Simulation summary

HSE06 run on In3Au4 (I4/mmm) finished: mean atomic volume = 20 Å³ per atom
r2SCAN run on W2ZrTiSi2 (I4mm) finished: DOS within ~0.2 eV of E_F = 0.473 states/eV per atom